Simulation summary

According to ωB97X-D3(BJ), the gas-phase protolysis Rh(EtCp)(chd) + HCl → Rh(chd)Cl + EtCpH (EtCpH: 1-ethylcyclopentadiene, chd: 1,3-cyclohexadiene) has a length of the reacting Rh–C bond in the first reactant of 2.21 Å, a Rh-C Mayer BO (reacting bond, reactant 1) of 1.84, an atomic charge of Rh in the first reactant from Hirshfeld population analysis of 0.33 e, a r(H-Cl) for the reacting bond of reactant 2 of 1.28 Å and a Mayer bond order of the reacting H-Cl bond in the second reactant of 0.99.
At the ωB97X-D3(BJ) level, an intermediate of the gas-phase ligand exchange Rh(EtCp)(CO)2 + Al(CH3)3 → Rh(CH3)(CO)2 + Al(EtCp)(CH3)2 (singlet, with both the reactant and the product bonds) shows an interatomic distance R(Rh-C) for the bond cleaved during the reaction of 2.38 Å, a Mayer bond index of the Rh-C bond that the reaction cleaves of 0.69, an interatomic distance R(Al-C) for the bond cleaved during the reaction of 2.23 Å, a Mayer bond index of the Al-C bond that the reaction cleaves of 0.41, a Rh-C internuclear distance for the bond formed in going from reactants to products of 2.16 Å and a Rh-C MBO (bond formed on reaction) of 0.66.
At the ωB97X-D3(BJ) level, the product complex of the gas-phase protolysis Rh(C2H4)2Cp + PH3 → Rh(C2H4)2(PH2) + CpH (spin-zero state) shows an interatomic distance R(Rh-C) for the bond cleaved during the reaction of 2.15 Å, a Mayer bond index of the Rh-C bond that the reaction cleaves of 1.24, an interatomic distance R(H-P) for the bond cleaved during the reaction of 4.76 Å, a Mayer bond index of the H-P bond that the reaction cleaves of 0.00, a Rh-P internuclear distance for the bond formed in going from reactants to products of 2.25 Å and a Rh-P MBO (bond formed on reaction) of 1.15.